Calculated properties

Calculations on Ir(111) in contact with YAlO3(100) with r2SCAN+rVV10 (remark: this method failed a lab check: a work of adhesion's change between two substrates) yield a work of separation of 1.44 J/m², a work of adhesion (at most twice the metal's surface energy) of 1.44 J/m² and a contact angle of 120 degrees.

With r2SCAN+rVV10, we obtain for P-3m1 PtSe2(0001) on Fdd2 Sr3P4(010) (remark: this method failed a lab check: work of separation) a work of separation of 0.569 J/m².

With r2SCAN+rVV10, we obtain for a film of trigonal Rb2PtC2(10-10) on cubic MgS(100), coincidence cell 2 a work of separation of 0.189 J/m², a shortest distance across of 3.44 Å and an interface dipole of -0.548 eV.

Calculations on Fddd RuGa2(001) on F-43m AlAs(111)A with r2SCAN+rVV10 yield a work of separation of 1.64 J/m², a shortest distance across of 2.36 Å and an interface dipole of -0.856 eV.